{"compound": "diamond-cubic germanium", "space_group": "Fd-3m", "system": "Ta interstitial defect (Ta(i))", "method": "r2SCAN with HSE06 band edges", "remark": "an unsure finite-size correction; a lower state may be missing; unreliable, as a larger cell changes the relaxation energy greatly; this method missed its lab check on levels", "mean phonon energy (hole capture at charge 0) [meV]": 20}